Calculations on Ru₃CuAl₄ (space group Pmmm) with MACE-MPA-0 (machine-learned potential) yield a lowest optical phonon at the zone centre (negative if imaginary) of 109.6 cm⁻¹.
Calculations on ordered Hf₀.₂₅Zr₀.₇₅Pd₂ (space group Immm) with PET-OMAD-S (machine-learned potential) (remark: without LO-TO splitting) yield a top optical phonon of 201 cm⁻¹.
Calculations on Ca₃Pt₂Au (space group P4/mmm) with r²SCAN yield a density of states within about 0.2 eV of the Fermi level of 0.338 states/eV per atom.
With GGA-PBEsol, we obtain for MgGeP₂O₈ (space group C2/m) an elastic Debye temperature of 652.3 K.
Calculations on Hf₄Sn₂Bi₅Sb (space group Fmm2) with HSE03 yield a computed band gap of 0.0 eV.
With GGA-PBEsol, we obtain for BeCd4Se5 (space group I-4) (at 2 GPa) (remark: without LO-TO splitting) a top optical phonon of 481 cm⁻¹.
Calculations on TbMn₂B₂ (space group I4/mmm) with GGA-PBEsol (remark: not the ground state) yield a density of 8.631 g/cm³, a mean distance to the nearest neighbour of 2.242 Å, a lattice constant a of 3.442 Å, a lattice constant c of 9.430 Å and a mean distance from the Mn site to its 4 nearest neighbours of 2.155 Å.
Calculations on Pd₂In₃ (space group P3̄m1) (ε_biax = -2.4% in the (0001) plane) with HSE (remark: doubtful: the k-mesh, or the interpolation on it, may be too coarse; without LO-TO splitting) yield a top optical phonon of 183 cm⁻¹.